Simulation summary

With transition-state theory on HSE06-D3(BJ)//r²SCAN+rVV10, we obtain for the reaction O-[C3H9Si]* + HfCp2Me2 → O-Hf(C5H5)2Me* + [C3H9Si]Me (HfCp2Me2 = bis(cyclopentadienyl)dimethylhafnium) at a full inhibitor layer of (dimethylamino)trimethylsilane (bound by SiMe3(NMe2) + H* → SiC3H9* + C2H7N; 2.8 per nm²) on amorphous SiO2 with 4.1 OH per nm² (1.45 nm² cell, gas at 10 Pa) (remark: not checked against measurements; a higher saddle may lie on the way; from a constrained structure, not a true saddle; one patch of a glass that a learned potential made; the slab has a lower form; with estimated vibrations) a log10 of the rate constant of the reaction from the adsorbed state in s⁻¹ (250 °C) of -18.0.

With transition-state theory on optB88-vdW//r²SCAN+rVV10, we obtain for the reaction [C5H7O2]* + Ru(dmpd)2 → dmpd* + [C5H7O2]Ru(dmpd) (Ru(dmpd)2 = bis(2,4-dimethylpentadienyl)ruthenium) at a full inhibitor layer of acetylacetone (enol) (bound by Hacac + NH2* → C5H7O2* + NH3; 3.4 per nm²), less one molecule per cell, on a-Si$_{3}$N$_{4}$ surface bearing 4.3 NH$_{2}$ groups and 4.3 NH groups per nm² (supercell area 1.16 nm², p$_{gas}$ = 10 Pa) (remark: not checked against measurements; from a constrained structure, not a true saddle; its edge-sharing tetrahedra may be unusually reactive; one patch of a glass that a learned potential made; the slab has a lower form; with estimated vibrations) a log10 of the rate constant of the reaction from the adsorbed state in s⁻¹ (250 °C) of -55.9.